According to DFT-HSE06, Al on Hf's site next to Al on Hf's site in monoclinic HfO2 in P21/c (charge -1, spin 1/2, about C1 symmetry, nucleus: Hf with 7 O at 2.03 to 2.32 Å, 4.81 Å from the atom with the most spin) (remark: this charge is never the stable one; the isotropic part lacks core polarization) has an isotropic ¹⁷⁷Hf hyperfine coupling a of 1.37 MHz and an axial ¹⁷⁷Hf hyperfine coupling b (A∥ = a + 2b) of 0.26 MHz.
According to DD-PBE0 on HSE06 geometries, Ga on Hf's site next to interstitial H in HfZrO4 in Pc (polar orthorhombic phase, Hf and Zr in alternate (001) planes, charge +1, spin 1/2, about C1 symmetry, nucleus: Hf with 7 O at 2.09 to 2.29 Å, 3.49 Å from the atom with the most spin) (remark: a lower, rearranged state exists; the isotropic part lacks core polarization) has an isotropic ¹⁷⁷Hf hyperfine coupling a of -11.6 MHz and an axial ¹⁷⁷Hf hyperfine coupling b (A∥ = a + 2b) of -0.33 MHz.
According to DFT-HSE06, the La_Hf–V_O complex in zircon-type hafnium(IV) silicate (charge 0, spin 1/2, about Cs symmetry, nucleus: Hf with 8 O at 2.09 to 2.27 Å, 3.62 Å from the atom with the most spin) (remark: this charge is never the stable one; the isotropic part lacks core polarization) has an isotropic ¹⁷⁷Hf hyperfine coupling a of 24.8 MHz and an axial ¹⁷⁷Hf hyperfine coupling b (A∥ = a + 2b) of 2.08 MHz.